DFT results

Calculations on an O atom (bonded to 2 In and 2 Ga; 2.68 Å from the defect) at an O vacancy holding two H (charge 0; as two H on metals; the missing O was bonded to 3 Ga; nearest metals Ga at 2.0 Å, Ga at 2.1 Å, Ga at 2.5 Å, Ga at 3.4 Å and In at 3.5 Å) in a-InGaO (In:Ga = 1:5) with HSE06 on r2SCAN geometries (remark: such values missed their lab check; a learned potential made the glass) yield a quadrupole coupling C_Q of ¹⁷O of 2.51 MHz.